First-principles data

Sn4Cu3Au (#164) by PBEsol → unit-cell edge length a 4.175 angstrom, c-axis length 10.23 angstrom
NiCoF4 (#65), substitutional Cr on the Co site, 1 out of 4 by PBE → unit-cell edge length a 6.674 angstrom, unit-cell parameter b 6.743 angstrom, c-axis length 3.151 angstrom, mean dopant–neighbour distance over the 6 closest atoms 1.969 angstrom, lattice volume change on a per-atom basis 0.852 %
AlAgPtCo (#216) by PBEsol → unit-cell edge length a 6.064 angstrom, density 11.58 g cm⁻³, mean NN distance 2.626 angstrom, shortest interatomic distance 2.626 angstrom
wurtzite CdS (#186), substitutional P on the S site, 1 out of 18 by PBEsol → unit-cell edge length a 4.125 angstrom, c-axis length 6.736 angstrom, mean dopant–neighbour distance over the 4 closest atoms 2.483 angstrom, lattice volume change on a per-atom basis 0.006 %
PbZnNP (#156) by PBEsol → unit-cell edge length a 3.770 angstrom, c-axis length 6.109 angstrom, density 7.015 g cm⁻³, mean NN distance 2.162 angstrom, shortest interatomic distance 2.025 angstrom
ordered TaWS3.5Se0.5 (#156) by PBE+D3(BJ) → unit-cell edge length a 3.243 angstrom, c-axis length 24.26 angstrom
TiGeSi (#14) by PBEsol → unit-cell edge length a 6.013 angstrom, unit-cell parameter b 4.878 angstrom, c-axis length 6.005 angstrom, density 5.606 g cm⁻³, mean NN distance 2.537 angstrom, β (conventional cell) 91.74 °
Ga2SbAs (P-4m2) by PBEsol → unit-cell edge length a 4.173 angstrom, c-axis length 11.74 angstrom
Ge3Si (P3m1) by PBEsol → unit-cell edge length a 7.935 angstrom, c-axis length 13.00 angstrom
ZrSiC2 (#160) by r2SCAN → unit-cell edge length a 3.309 angstrom, c-axis length 16.90 angstrom, density 4.456 g cm⁻³, mean NN distance 1.973 angstrom, shortest interatomic distance 1.890 angstrom
proustite (Ag3AsS3), substitutional Sb on the As site, 1 out of 4 by PBEsol → unit-cell edge length a 10.68 angstrom, c-axis length 8.802 angstrom, mean dopant–neighbour distance over the 3 closest atoms 2.491 angstrom, lattice volume change on a per-atom basis 1.261 %
GeSi2O6 (#5) by PBEsol → unit-cell edge length a 8.661 angstrom, unit-cell parameter b 4.924 angstrom, c-axis length 5.506 angstrom
Zn2MgO3 (#8), substitutional Li on the Mg site (site 2 of 2), 1 out of 6 by LDA → unit-cell edge length a 11.64 angstrom, unit-cell parameter b 3.194 angstrom, c-axis length 7.563 angstrom, mean dopant–neighbour distance over the 4 closest atoms 1.952 angstrom, lattice volume change on a per-atom basis -0.919 %
Al2GaIn3N6 (#1), substitutional P on the N site (site 2 of 6), 1 out of 12 by r2SCAN → unit-cell edge length a 3.350 angstrom, unit-cell parameter b 5.447 angstrom, c-axis length 9.127 angstrom, average distance from the dopant site to its nearest neighbor 2.211 angstrom, lattice volume change on a per-atom basis 4.995 %
Al5InAs6 (#1) by r2SCAN → unit-cell edge length a 4.051 angstrom, unit-cell parameter b 6.666 angstrom, c-axis length 10.73 angstrom
SrMgScCd, (110) film, about 8 Å thick by LDA → unit-cell edge length a 5.204 angstrom, unit-cell parameter b 7.592 angstrom, mean NN distance 3.010 angstrom, distance between the outermost atomic planes 6.084 angstrom
CaAg (Cmcm), Cu substituting for Ag, 1 in 12 by PBE → unit-cell edge length a 4.103 angstrom, unit-cell parameter b 11.34 angstrom, c-axis length 4.644 angstrom, mean dopant–neighbour distance over the 9 closest atoms 3.071 angstrom, lattice volume change on a per-atom basis -1.058 %
ordered Ba0.5Sr0.5TiO3 (#38) by PBE → unit-cell edge length a 7.918 angstrom, unit-cell parameter b 5.692 angstrom, c-axis length 5.727 angstrom
ordered Sb2S1.5Te1.5 (#12) by LDA → unit-cell edge length a 19.05 angstrom, unit-cell parameter b 4.062 angstrom, c-axis length 7.025 angstrom, density 5.936 g cm⁻³, mean NN distance 2.780 angstrom, β (conventional cell) 96.16 °
ordered InP0.2As0.8 (#82) by PBEsol → unit-cell edge length a 9.556 angstrom, c-axis length 6.046 angstrom, density 5.442 g cm⁻³, mean NN distance 2.594 angstrom, shortest interatomic distance 2.557 angstrom
SnSSe (#11), substitutional Al on the Sn site, doped with 12.5% aluminum by r2SCAN+D3(BJ) → unit-cell edge length a 5.914 angstrom, unit-cell parameter b 3.722 angstrom, c-axis length 6.466 angstrom, mean dopant–neighbour distance over the 6 closest atoms 2.522 angstrom, lattice volume change on a per-atom basis -4.030 %
Al3Ga3P5As (#156), substitutional Si on the P site (site 1 of 5), doped with 20% silicon by PBEsol → unit-cell edge length a 3.855 angstrom, c-axis length 19.55 angstrom, mean dopant–neighbour distance over the 4 closest atoms 2.466 angstrom, lattice volume change on a per-atom basis 1.387 %
ordered Hf0.5Ti0.5Si2 (#13) by PBE → unit-cell edge length a 6.082 angstrom, unit-cell parameter b 4.932 angstrom, c-axis length 6.086 angstrom
FeLiP (#129), substitutional Ni on the Fe site, 1 out of 8 by PBEsol → unit-cell edge length a 3.665 angstrom, c-axis length 5.845 angstrom, mean dopant–neighbour distance over the 4 closest atoms 2.243 angstrom, lattice volume change on a per-atom basis -0.111 %
ordered Ga0.5Al0.5Sb0.5As0.5 (#8) by PBE → unit-cell edge length a 7.312 angstrom, unit-cell parameter b 4.222 angstrom, c-axis length 7.334 angstrom, density 4.562 g cm⁻³, mean NN distance 2.542 angstrom, mean interatomic distance between arsenic and its 4 nearest neighbouring atoms 2.536 angstrom
GaIn2SbAs2 (#156) by PBE → unit-cell edge length a 4.383 angstrom, c-axis length 21.52 angstrom
TaGaSr2O6 (#87), substitutional N on the O site (4-fold site), 1 out of 18 by r2SCAN → unit-cell edge length a 5.567 angstrom, c-axis length 7.975 angstrom, mean dopant–neighbour distance over the 2 closest atoms 2.021 angstrom, lattice volume change on a per-atom basis 0.788 %
ordered CsNaTe0.5S0.5 (#99) by PBE → unit-cell edge length a 5.082 angstrom, c-axis length 8.388 angstrom
TaAsCl (#160) by PBE+D3(BJ) → unit-cell edge length a 3.104 angstrom, c-axis length 20.82 angstrom, density 8.356 g cm⁻³, mean NN distance 2.581 angstrom, mean interlayer d-spacing 6.941 angstrom
Hf5CN4 (#166) by LDA → unit-cell edge length a 3.178 angstrom, c-axis length 38.78 angstrom
SnTiSe4 (#156), substitutional Sb on the Se site (site 3 of 4), 1 out of 16 by r2SCAN+D3(BJ) → unit-cell edge length a 3.718 angstrom, c-axis length 12.21 angstrom, mean dopant–neighbour distance over the 3 closest atoms 2.829 angstrom, lattice volume change on a per-atom basis -0.222 %
AlGa2P2As (#156), substitutional Se on the As site, 1 out of 4 by r2SCAN → unit-cell edge length a 3.936 angstrom, c-axis length 9.534 angstrom, mean dopant–neighbour distance over the 4 closest atoms 2.531 angstrom, lattice volume change on a per-atom basis 0.812 %